ZrVRh6 (P4/mmm), W substituting for V, 1 in 4 by DFT (r2SCAN) → energy of substitution 0.34 eV
Mn5NiS8 (I-4m2), Co substituting for Mn (6-fold site), 1 in 10 by DFT-PBEsol → energy of substitution 0.35 eV
hexagonal gallium sesquisulfide, gold-on-gallium substitution (site 1 of 2), 1/12 substitution by DFT (r2SCAN) → energy of substitution 3.26 eV
BaPd2Al3 (#191), copper-on-palladium substitution, 1/12 substitution by r2SCAN+rVV10 → energy of substitution 1.10 eV
ZrCu7Al5 (#8), cadmium-on-aluminum substitution (next to 5 Al, 8 Cu and 1 Zr), 1/10 substitution by MACE-MPA-0 (machine-learned potential) → energy of substitution 0.94 eV
D019 Ti3Sn (P63/mmc), Al substituting for Sn, 1 in 6 by PET-MAD-S 1.6 (machine-learned potential) → energy of substitution 0.08 eV
InSnI3 (#63), tellurium-on-iodine substitution (site 2 of 2), 1/18 substitution by MACE-MPA-0 (machine-learned potential) → energy of substitution 0.99 eV
CaTiSb2 (R3m), Lu substituting for Ca, 1 in 7 by vdW-DF2 (remark: doubtful: it includes the strain energy of another functional's geometry) → energy of substitution 0.67 eV
monoclinic zirconium dioxide (#14), antimony-on-zirconium substitution, 1/16 substitution by hybrid DFT (HSE06) → energy of substitution 8.19 eV
Ru2CoAl3 (#69), zinc-on-aluminum substitution (next to 2 Co and 6 Ru), 1/12 substitution by DFT (r2SCAN) → energy of substitution 1.71 eV
MgSnO2 (#25), germanium-on-tin substitution (site 1 of 2), 1/6 substitution by rVV10 (remark: doubtful: this method may have relaxed the cell to another structure than the given one) → energy of substitution 0.47 eV
AgCdAlTe3 (Cm), Sn substituting for Al, 1 in 6 by DFT-PBEsol → energy of substitution 1.09 eV
MnPt4Pd3 (#12), copper-on-palladium substitution (next to 4 Mn and 8 Pt), 1/12 substitution by hybrid DFT (HSE06) (remark: doubtful: it includes the strain energy of another functional's geometry) → energy of substitution 0.33 eV
rock salt hafnium monocarbide, tin-on-hafnium substitution, 1/16 substitution by DFT-PBEsol → energy of substitution 5.97 eV
Bi3InS6 (Cmc21), Se substituting for S (site 1 of 4), 1 in 24 by DFT (r2SCAN) → energy of substitution 0.15 eV
GaAlAsSb (#160), zinc-on-gallium substitution (next to 4 As), 1/8 substitution by SevenNet-l3i5 (machine-learned potential) → energy of substitution 0.11 eV